Calculated properties

Formula & Case & Functional & Remark & Result \\
\hline
amorphous Si3N4 with 4.3×10¹⁴ cm⁻² NH2 and 4.3×10¹⁴ cm⁻² NH & HfCl4 adsorbed on a full inhibitor layer of butylamine (bound by BuNH2 → C4H11N*; 1.7 per nm²), 1.16 nm² slab cell, gas phase at 10 Pa & transition-state theory on optB88-vdW//r²SCAN+rVV10 & not checked against measurements; one patch of a glass that a learned potential made; the slab has a lower form; with estimated vibrations & log10 of the equilibrium fractional coverage by the intact molecule, ignoring reactions (250 °C) 0.0 \\
bare Ru(0001) & methoxo(methyl)bis(methylcyclopentadienyl)hafnium adsorbed on a full inhibitor layer of butanal (bound by butanal → C4H7O* + ½ H2; 3.8 per nm²), less one molecule per cell,, 1.57 nm² cell, gas at 10 Pa & transition-state theory on r²SCAN+rVV10 & not checked against measurements; with estimated vibrations & log10 of the equilibrium fractional coverage by the intact molecule, ignoring reactions (250 °C) -4.3 \\
AlN(0001) with 0.75 ML NH2 + 0.25 ML NH3 on the surface Al atoms & bis(ethylcyclopentadienyl)ruthenium adsorbed, 1.00 nm² slab cell, gas phase at 10 Pa & transition-state theory on rev-vdW-DF2//r²SCAN+rVV10 & not checked against measurements; crowded by its periodic images; the polar slab has an unscreened field & log10 of the equilibrium fractional coverage by the intact molecule, ignoring reactions (250 °C) -7.4 \\
hydroxylated (-111) surface of monoclinic ZrO2, with 4.5 bridging OH groups per nm² & butylphosphonic acid adsorbed, 1.33 nm² slab cell, gas phase at 10 Pa & transition-state theory on r²SCAN+rVV10 & not checked against measurements; includes a rearrangement of the surface & log10 of the equilibrium fractional coverage by the intact molecule, ignoring reactions (250 °C) 0.0 \\
clean W(110) surface & tricarbonyl(trimethylenemethane)ruthenium adsorbed on a full inhibitor layer of trimethoxy(propyl)silane (bound by Si(nPr)(OMe)3 → SiC5H13O2* + CH2O* + ½ H2; 2.0 per nm²), 1.48 nm² slab cell, gas phase at 10 Pa & transition-state theory on optB88-vdW//r²SCAN+rVV10 & not checked against measurements; with estimated vibrations & log10 of the equilibrium fractional coverage by the intact molecule, ignoring reactions (250 °C) -6.3 \\
bare Mo(110) & MoOF4 adsorbed on a full inhibitor layer of acetylacetone (enol) (bound by Hacac → C5H7O2* + ½ H2; 3.3 per nm²), 1.54 nm² cell, gas at 10 Pa & transition-state theory on rev-vdW-DF2//r²SCAN+rVV10 & not checked against measurements; each molecule is taken to wait as the bound ion; the adsorbed precursor is ionized, so this holds only at about one per cell; with estimated vibrations & log10 of the equilibrium fractional coverage by the intact molecule, ignoring reactions (400 °C) -4.7 \\
a-SiO2 (4.1 OH/nm²) & bis(ethylcyclopentadienyl)ruthenium adsorbed on a full inhibitor layer of hexamethyldisilazane (bound by SiMe3(NHSiMe3) + H* → SiC3H9* + SiC3H11N; 2.8 per nm²), less one molecule per cell,, 1.45 nm² slab cell, gas phase at 10 Pa & transition-state theory on ωB97M-V//r²SCAN+rVV10 & not checked against measurements; one patch of a glass that a learned potential made; the slab has a lower form; with estimated vibrations & log10 of the equilibrium fractional coverage by the intact molecule, ignoring reactions (250 °C) -7.2 \\
a-Ta2O5 (4.7 OH/nm²) & MoO2Cl2 adsorbed on a full inhibitor layer of trimethoxy(propyl)silane (bound by Si(nPr)(OMe)3 + H* → SiC5H13O2* + CH4O; 1.6 per nm²), less one molecule per cell,, 1.27 nm² slab cell, gas phase at 10 Pa & transition-state theory on optB88-vdW//r²SCAN+rVV10 & not checked against measurements; one patch of a glass that a learned potential made; the slab has a lower form; with estimated vibrations & log10 of the equilibrium fractional coverage by the intact molecule, ignoring reactions (400 °C) -5.0 \\
amorphous HfO2 with 6.7 OH per nm² & HfCl4 adsorbed on a full inhibitor layer of (dimethylamino)trimethylsilane (bound by SiMe3(NMe2) + H* → SiC3H9* + C2H7N; 2.5 per nm²), 1.19 nm² cell, gas at 10 Pa & transition-state theory on ωB97M-V//r²SCAN+rVV10 & not checked against measurements; one patch of a glass that a learned potential made; with estimated vibrations & log10 of the equilibrium fractional coverage by the intact molecule, ignoring reactions (250 °C) -0.2 \\
a-Al2O3 (7.2 OH/nm²) & (cyclopentadienyl)indium adsorbed, 1.11 nm² slab cell, gas phase at 10 Pa & transition-state theory on ωB97M-V//r²SCAN+rVV10 & not checked against measurements; one patch of a glass that a learned potential made; the adsorbed molecule has a nearly broken bond; the slab has a lower form & log10 of the equilibrium fractional coverage by the intact molecule, ignoring reactions (250 °C) -3.7 \\
amorphous WO3 slab with a surface OH density of 4.1 per nm², modeling the native oxide on tungsten & (cyclopentadienyl)trimethoxohafnium adsorbed, 1.46 nm² slab cell, gas phase at 10 Pa & transition-state theory on ωB97M-V//r²SCAN+rVV10 & not checked against measurements; a structure isn't fully relaxed; one patch of a glass that a learned potential made; the adsorbed molecule has a nearly broken bond & log10 of the equilibrium fractional coverage by the intact molecule, ignoring reactions (250 °C) -0.9 \\
(111) face of TiN with a complete NH adlayer in the bulk-continuation nitrogen sites & aniline adsorbed, 0.93 nm² slab cell, gas phase at 10 Pa & transition-state theory on optB88-vdW//r²SCAN+rVV10 & not checked against measurements & log10 of the equilibrium fractional coverage by the intact molecule, ignoring reactions (250 °C) -6.7 \\
bare Cu(111) & H2O adsorbed on a full inhibitor layer of HCOOH (bound by HCOOH → CHO2* + ½ H2; 6.7 per nm²), 1.48 nm² cell, gas at 10 Pa & transition-state theory on rev-vdW-DF2//r²SCAN+rVV10 & r2SCAN+rVV10 missed its lab check on layers' densities and losses; includes a rearrangement of the surface & log10 of the equilibrium fractional coverage by the intact molecule, ignoring reactions (250 °C) -7.9 \\